First-principles data

Q: What does TASK on r2SCAN geometries give for InGaZnO4 (R3m) with Re on 11.1% of the Ga sites (1.4×10²¹ cm⁻³) (crystal with Ga and Zn in separate layers, periodic array of neutral dopants, at the undoped r2SCAN lattice, site symmetry m, no spin-orbit coupling) (remark: not checked against measurements; another form is close in energy, and other methods may prefer it)?
A: The fraction of the conduction band edge state on rhenium is 5.8 % and the CB edge exchange splitting (minority spin minus majority spin) is -0.066 eV.

Task: estimate the TASK on r2SCAN geometries result for InGaZnO₄ (R3m) containing 1.4×10²¹ cm⁻³ of Re_In defects (11.1% of In sites) (crystal with Ga and Zn in separate layers, periodic array of neutral dopants, at the undoped r2SCAN lattice, no spin-orbit coupling) (remark: not checked against measurements).
Answer: fraction of the conduction band edge state on rhenium 1.5 % and CB edge exchange splitting (minority spin minus majority spin) 0.040 eV